Simulation summary

C18H18BNO (space group P-1)
functional: r2SCAN+rVV10 shifted to the HSE06 gap
lowest photon energy with direct absorption coefficient α_dir ≥ 1 μm⁻¹: 3.59 eV
calculated E_onset − E_g: 0.01 eV
lowest photon energy with direct absorption coefficient α_dir ≥ 10 μm⁻¹: 4.59 eV
α_direct at λ = 589 nm: 0.00 per μm
maximum theoretical PV efficiency for a 0.5-micrometer-thick absorber (direct absorption only): 0.9 %

VRh6Pt (space group P4/mmm)
functional: DFT (r2SCAN)
shear modulus: 148 GPa
Young's modulus of elasticity: 376 GPa
lateral contraction ratio ν: 0.27
ρ_calc: 13 g/cc
bulk modulus of elasticity: 278 GPa
A^U: 0.31